DFT results

DFT (PBEsol) predicts that a sheet of Sn3Ge2S7Se3 has an energy of mixing from Sn5S7Se3 and Ge5S7Se3 as such sheets of 19.84 meV/atom.